{"formula": "ion-pair production in the gas phase (e + ZnFI → ZnF⁺ + I⁻ + e)", "xc": "PBE0-D3(BJ)//ωB97X-D3(BJ)", "remark": "not checked against measurements", "thermochemical threshold energy at 0 K [eV]": 9.76}
{"formula": "6-fold site of α-AlF3(01-12)", "case": "ligand transfer F* + SiCl4 → Cl* + SiFCl3, which hands Cl to a top Al atom (originally bonded to 6 F; already with 1 Cl in place of as many F), periodic surface cell, 1.92 nm² in area", "xc": "RPBE//r2SCAN+rVV10", "remark": "r2SCAN+rVV10 missed its lab check on barriers", "activation barrier (from the adsorbed state) [eV]": 2.13, "transition-state energy (relative to the separated reactants) [eV]": 2.46, "reverse barrier (from the adsorbed products) [eV]": 1.25}